Computed values

crystal & symmetry & system & method & remark & theoretical E_gap [eV] & expt. \\
\hline
RbYO2 & R-3m & +2.25% shear strain between [11-20] and [1-100] & PBEsol & - & 3.50 & - \\
Bi2AsSe2 & C2/m & at 2 GPa & HSE06+D3(BJ) & - & 0.28 & - \\
Nb3Mn8Zn & P3m1 & - & HSE06 & - & 0.00 & - \\
CCl3F3Si & C2/m & at 1.5 GPa & HSE06+D3 & - & 7.81 & - \\
orthorhombic Bi₂Se₃ & Pnma, No. 62 & +1.5% biaxial strain parallel to (001) & GW (G0W0 from r2SCAN) & doubtful: the step to a band edge, which was taken from another method's bands, may not hold here & 1.40 & unstrained Bi2Se3 (rhombohedral, R-3m): band gap = 0.3 eV (single crystal) \\
Pt₅Pd₇ & Cm, No. 8 & - & PBEsol & - & 0.00 & - \\
BaGa₂B₂O₇ & R32, No. 155 & - & HSE06 & - & 5.74 & - \\
Sc₄Ag₂InAl & R3̄m, No. 166 & - & r2SCAN & - & 0.00 & - \\
C13H10N4Se5 & C2 & - & DD-RSH-CAM & doubtful: the cells may differ in a second way, such as a distortion that only some of them made, so their differences needn't come from the stated change & 1.91 & - \\
Cs4PtO4 & C2/m & - & PBEsol & - & 0.00 & - \\
ZnN6 & C2 & at 6 GPa & LDA & - & 2.60 & - \\
Ti2NbMo5 & P42/mmc & - & optB88-vdW & - & 0.00 & - \\
InSe & P6₃mc, No. 186 & - & evGW0@r2SCAN & - & 1.31 & InSe (γ (InSe-I)): band gap = 1.27 eV (298 K) \\
half-Heusler HoNiBi & - & - & HSE06 & - & 0.00 & - \\
TiMn₂In & P4/mmm, No. 123 & - & WC & doubtful & 0.00 & - \\
Y₂Pt₁₀Cd₃Ga & Amm2, No. 38 & - & r2SCAN & - & 0.00 & - \\